First-principles data

A vacancy of Ga next to a vacancy of N in wurtzite GaN [P63mc] (charge +1, spin 1/2, about C1 symmetry) was studied in r2SCAN on HSE06 geometries, where its N↑ − N↓ summed over all Ga atoms equals -0.02 electrons and its N↑ − N↓ summed over all N atoms equals 1.02 electrons.